Computed values

Q: What does DD-PBE0 on HSE06 geometries give for a B substitutional on C neighboring an O substitutional on C in 4H-SiC (P63mc) (4H polytype, charge 0, spin 1/2, on the hexagonal site of C and the quasi-cubic site of C, about Cs symmetry, nucleus: Si with 3 C at 1.86 to 1.87 Å, with the most spin) (remark: the isotropic part lacks core polarization)?
A: The ²⁹Si isotropic hyperfine coupling constant is -319 MHz and the anisotropic HF interaction constant b for ²⁹Si (defined by A∥ = a + 2b) is -61.0 MHz.

Task: estimate the HSE06 result for the Nb interstitial in diamond cubic Si (charge +2, spin 3/2, about Td symmetry, nucleus: Si with 4 Si at 2.35 to 2.36 Å, 5.96 Å from the atom with the most spin, mean of 12 alike) (remark: sensitive to the k-mesh; the isotropic part lacks core polarization).
Answer: ²⁹Si isotropic hyperfine coupling constant -1.80 MHz and anisotropic HF interaction constant b for ²⁹Si (defined by A∥ = a + 2b) -0.32 MHz

Q: What does PBEsol on HSE06 geometries give for the Ta interstitial in beta-Si3N4 (charge -2, spin 1/2, about C1 symmetry, nucleus: Si with 4 N at 1.71 to 1.75 Å, 3.46 Å from the atom with the most spin, mean of 2 alike) (remark: a lower, rearranged state exists; the isotropic part lacks core polarization)?
A: The ²⁹Si isotropic hyperfine coupling constant is -11.0 MHz and the anisotropic HF interaction constant b for ²⁹Si (defined by A∥ = a + 2b) is -0.47 MHz.

Task: estimate the r2SCAN on HSE06 geometries result for an Al substitutional on Si in alpha-quartz SiO2 (P3221) (charge +1, spin 1, about C2 symmetry, nucleus: Si with 4 O at 1.59 to 1.69 Å, 1.69 Å from the atom with the most spin, mean of 2 alike) (remark: HSE06, which gave the structure, may spread the hole too far; the isotropic part lacks core polarization).
Answer: ²⁹Si isotropic hyperfine coupling constant 13.2 MHz and anisotropic HF interaction constant b for ²⁹Si (defined by A∥ = a + 2b) 0.23 MHz